Calculated properties

According to r²SCAN+SOC, the neutral point defect Ir_{Ca} (8-fold site) in Ca2Ir2GaSi (P4mm, No. 99) (supercell size: 24 atoms) has a density of states within about 0.4 eV of the Fermi energy of 0.369 states/eV per atom.